1. monoclinic Pt₂Ag₃Zn₄ [C2/m]: r²SCAN electrons per atom (filled shells, Pt 5d) 9.4, band centre from the Fermi level (filled shells, Pt 5d) -3.27 eV, electrons per atom (filled shells, Ag 4d) 9.9, band centre from the Fermi level (filled shells, Ag 4d) -5.30 eV, electrons per atom (filled shells, Zn 3d) 10, band centre from the Fermi level (filled shells, Zn 3d) -7.67 eV
2. triclinic Mn₅(SO₄)(OH)₈ [P1̄]: r²SCAN+U net magnetic moment 0.00 μB per atom
3. tetragonal La₂Pt₄Zn₃In [P4̄m2]: r²SCAN states at the Fermi level per eV per atom of its element (La 5d) 0.74, states at the Fermi level per eV per atom of its element (La 4f) 0.11, states at the Fermi level per eV per atom of its element (Pt 5d) 0.19, states at the Fermi level per eV per atom of its element (Zn 3d) 0.011, states at the Fermi level per eV per atom of its element (In 5s) 0.099, states at the Fermi level per eV per atom of its element (In 5p) 0.64
4. Y2MnN3 [Immm]: r²SCAN mean electron effective mass 0.85 electron masses
5. monoclinic Zn₂In₂F₇ [C2/m]: r²SCAN volume 13.4 Å³ per atom
6. MnIn2VCl6 [P-1]: r²SCAN+U mean electron effective mass 0.88 electron masses
7. monoclinic CdIn₂I₂Cl₂ [C2/m]: r²SCAN+rVV10 mean Bader charge (Cd) 1.01 e, mean Bader charge (In) 0.74 e, mean Bader charge (I) -0.54 e, mean Bader charge (Cl) -0.70 e
8. orthorhombic MoRh₂ [Pnma]: r²SCAN mean interband ε2 from 800 to 2500 nm 66
9. tetragonal SrIr₂GeAs [I4mm]: r²SCAN states at Fermi level with spin-orbit coupling 0.35 per eV per atom
10. monoclinic KHIF [Cm]: r²SCAN+rVV10 field gradient Vzz (F) 21.4 ×10²¹ V/m², field gradient's asymmetry (F) 0.06
11. tetragonal Ca₂LaGaO [P4/mmm]: r²SCAN quadrupole coupling size (La) 19.5 MHz, highest NQR line (La) 4.17 MHz, field gradient Vzz (Ga) 2.15 ×10²¹ V/m², field gradient's asymmetry (Ga) 0.00, quadrupole coupling size (Ga) 8.91 MHz, highest NQR line (Ga) 4.45 MHz
12. LaY2Pd4Ga2 [C2/m]: r²SCAN mean Bader basin volume (La) 22.4 Å³, mean Bader basin volume (Y) 16.5 Å³, mean Bader basin volume (Pd) 23.3 Å³, mean Bader basin volume (Ga) 19.4 Å³
13. monoclinic EuFe₄Cm₃O₁₂ [Pm]: r²SCAN+U computed band gap 0.21 eV
14. monoclinic CdInVF₆ [C2]: r²SCAN+U hole mass (along [10−1]) 2.7 m_e, hole mass (along b) 5.1 m_e, hole mass (along [101]) 28 m_e
15. hexagonal Ti₂Fe₃Ir [P6₃/mmc]: r²SCAN magnetisation 0.75 T, spin polarisation at Fermi level -35 %
16. L12-ordered CoPd₃: r²SCAN permittivity at 633 nm (ε1) -13, permittivity at 633 nm (ε2) 23